First-principles data

Q: What does r2SCAN give for an In atom (bonded to 6 O; to 5 O without the defect; 3.12 Å from the defect) at interstitial H (charge -1; as a hydroxyl; nearest metals Zn at 2.2 Å, Ga at 2.2 Å, Ga at 2.6 Å, Zn at 2.8 Å and In at 3.1 Å) in non-crystalline InGaZnO₄ (remark: not checked against measurements; a learned potential made the glass; metals trap two of the electrons, and in HSE06 such forms are almost never as stable as charge +1; includes a lasting rearrangement of the glass; without the cell's charged background, about 0.2 eV higher per unit of positive charge; with the core hole its sign may differ)?
A: The initial-state indium 1s core-electron binding energy minus its mean value in the film without defects is 0.34 eV and the initial-state In 1s core-level binding energy shift relative to the same atom in the defect-free structure is -0.04 eV.